Relaxed structures from a DFT study of Ca on Al's site next to Hf on Al's site in AlN (P63mc)

They can include metastable forms, forms that only their symmetry keeps from distorting, and reference structures, such as a clean host or a free molecule. Many lattices were held, and may come from another functional. Learned potentials proposed many of the starting structures, and made any amorphous part.

A supercell with the defect (78 Al, 1 Ca, 1 Hf and 80 N atoms, charge -1, net moment 1 μB), relaxed in HSE06:
160
Lattice="-12.4285 0 0 6.2142 -5.3817 9.9579 -1.5536 13.4542 0" pbc="T T T"
Al -12.452 1.839 0.001
Al -9.306 1.843 0.015
Al -3.112 1.806 0.007
Al -10.873 4.486 0.001
Al -1.566 4.496 0.005
Al -9.321 7.171 0.009
Al -6.211 7.185 0.009
Al -3.115 7.174 0.014
Al -10.918 9.845 0.03
Al -1.515 9.812 0.009
Al -7.771 9.86 0.002
Al -9.242 12.553 0.006
Al -6.215 12.553 0.011
N -1.778 -0.76 1.8
N -1.571 9.515 1.824
N -7.707 -0.905 1.896
N -4.697 -0.897 1.904
N -10.579 -0.69 1.863
N -6.214 1.794 1.888
N -3.134 1.841 1.899
N -0.001 1.803 1.904
N -9.272 1.867 1.903
N -10.866 4.471 1.901
N -7.751 4.51 1.898
N -4.681 4.479 1.898
N -1.555 4.481 1.9
N -3.149 7.098 1.912
N 0.035 7.106 1.892
N -9.314 7.165 1.913
N -6.216 7.183 1.912
N -10.864 9.849 1.939
N -7.761 9.857 1.909
N -4.659 9.865 1.906
Ca -1.517 11.617 2.444
Al -7.763 0.895 2.475
Al -4.66 0.899 2.476
Al -1.593 0.926 2.48
Al -10.82 0.99 2.507
Al -9.297 3.623 2.49
Al -6.219 3.578 2.476
Al -3.118 3.608 2.483
Al -0.003 3.594 2.491
Al -10.86 6.253 2.49
Al -7.757 6.289 2.496
Al -4.689 6.253 2.5
Al -1.552 6.273 2.477
Al -3.129 8.891 2.484
Al 0.004 8.896 2.483
Al -9.313 8.96 2.496
Al -6.207 8.971 2.498
Al -7.754 11.65 2.502
Al -10.806 11.669 2.504
Al -4.692 11.683 2.48
N -9.312 -1.791 4.405
N -6.21 -1.794 4.398
N -3.103 -1.788 4.391
N -7.77 0.892 4.379
N -4.656 0.895 4.382
N -1.554 0.901 4.392
N 1.558 0.917 4.407
N -9.317 3.596 4.387
N -6.218 3.577 4.376
N -3.104 3.59 4.38
N -0.002 3.59 4.391
N -7.762 6.284 4.406
N -4.674 6.274 4.413
N -1.549 6.272 4.378
N 1.555 6.269 4.386
N -9.318 8.971 4.393
N -6.21 8.966 4.41
N -3.109 8.964 4.392
N -0.001 8.959 4.395
N 0.007 -1.795 4.684
Al -7.763 -0.896 4.986
Al -4.655 -0.896 4.979
Al -1.556 -0.888 5.03
Al 1.568 -0.883 5.032
Al -9.314 1.8 4.981
Al -6.214 1.78 4.962
Al -3.106 1.796 4.976
Al -0.003 1.794 4.984
Al -7.764 4.478 4.968
Al -4.662 4.464 4.957
Al -1.556 4.483 4.978
Al 1.554 4.479 4.977
Al -9.332 7.18 4.963
Al -6.217 7.178 5.008
Al -3.096 7.175 4.956
Al 0 7.17 4.971
Al -1.552 9.849 5.034
Al -7.771 9.871 4.974
Al -4.646 9.875 4.972
Al 1.545 9.867 4.973
N -4.658 4.455 6.839
N -9.351 7.189 6.848
N -3.082 7.179 6.843
N -6.224 -3.575 6.862
N -3.092 -3.577 6.871
N 0.001 -3.625 6.932
N 3.096 -3.581 6.875
N -7.766 -0.894 6.882
N -4.662 -0.9 6.879
N -1.58 -0.871 6.925
N 1.586 -0.872 6.927
N -6.214 1.771 6.854
N -3.109 1.797 6.879
N -0.001 1.797 6.886
N 3.113 1.795 6.875
N -7.768 4.468 6.855
N -1.558 4.48 6.881
N 1.552 4.477 6.869
N -0.002 7.172 6.864
N -6.217 7.17 6.96
Al 0.003 -1.79 7.412
Al -6.21 3.563 7.436
Al -4.597 6.241 7.383
Al -7.84 6.253 7.426
Al -6.216 9.026 7.444
Al 3.099 8.983 7.447
Al -6.217 -1.783 7.47
Al -3.109 -1.783 7.483
Al 3.114 -1.79 7.482
Al -7.769 0.898 7.471
Al -4.659 0.895 7.466
Al -1.557 0.912 7.487
Al 1.559 0.911 7.486
Al -3.112 3.582 7.485
Al 0 3.588 7.475
Al 3.105 3.581 7.472
Al -1.543 6.275 7.462
Al 1.536 6.27 7.451
Al -3.11 8.958 7.478
Al 0.006 8.958 7.481
N -4.45 6.192 9.249
N 4.654 -4.449 9.334
N -4.668 -4.324 9.323
N 0 -1.792 9.349
N -6.194 3.525 9.302
N 4.457 6.218 9.301
N 1.498 6.263 9.331
N -1.564 -4.49 9.38
N 1.56 -4.489 9.379
N -6.229 -1.758 9.368
N -3.094 -1.764 9.375
N 3.105 -1.787 9.377
N -4.65 0.887 9.364
N -1.547 0.914 9.382
N 1.545 0.902 9.379
N 4.65 0.897 9.37
N -3.112 3.574 9.386
N -0.001 3.588 9.373
N 3.092 3.563 9.351
N -1.518 6.269 9.356
Hf -6.163 7.073 9.845
Al 0.002 -3.579 9.942
Al -1.537 -0.881 9.947
Al 1.544 -0.894 9.946
Al 2.994 7.21 9.927
Al -6.211 1.771 9.952
Al 1.564 4.483 9.952
